DFT results

GFN1-xTB (tight binding) run on Si7C (space group I-42m, #121) finished: computed band gap = 0.57 eV
HSE06 run on HfTi2PtAu2Al3 (space group Amm2) finished: computed band gap = 0.00 eV
vdW-DF-cx run on V2MoMn (space group F-43m) finished: computed band gap = 0.00 eV
HSE06 run on cadmium diarsenide (CdAs2) (space group I4_122, #98), -1.6% axial strain in the [001] direction finished: computed band gap = 0.90 eV [expt.: unstrained CdAs2 (I4122): band gap = 1.0 eV (approximate value, crystalline)]
r²SCAN-L run on marcasite-type ruthenium dinitride finished: computed band gap = 0.00 eV
PBE0 run on BeHg4Se5 (space group I-4, #82), (001) biaxial strain, ε = +2% finished: computed band gap = 1.08 eV
HSE06 run on Mg4IrPtSi2 (space group P-6m2, #187), constrained to the Mg4IrPtAl2 lattice finished: computed band gap = 0.00 eV
BEEF-vdW run on Hf2SnS3Se3 (space group P3m1, #156), (0001) biaxial strain, ε = +1.5% finished: computed band gap = 0.34 eV
PBEsol+D3(BJ) run on ordered LiMg0.5Hg0.5Sb (space group P-4m2, #115) (remark: doubtful: the gap is so narrow that the bands may be crossed or inverted) finished: computed band gap = 0.11 eV
HSE06 run on ordered CuIn0.5Ga0.5O2 (space group P-6m2, #187) finished: computed band gap = 1.83 eV
B3PW91 run on Gd3KNa2S6 (space group C2/m, #12) finished: computed band gap = 3.30 eV
HSE06 run on BaRuAs (space group P4/nmm, #129), (001) biaxial strain, ε = -2% finished: computed band gap = 0.00 eV
WC run on Ti3VC3N (space group Amm2, #38) finished: computed band gap = 0.00 eV
GW (G₀W₀@r²SCAN) run on Pb2CdI6 (space group P-31m, #162) finished: computed band gap = 3.78 eV
HSE06 run on NiAu3 (space group P4/mmm, #123), (001) biaxial strain, ε = -3% finished: computed band gap = 0.00 eV
r2SCAN run on CsKLi2ZrSe4 (space group P2) finished: computed band gap = 2.87 eV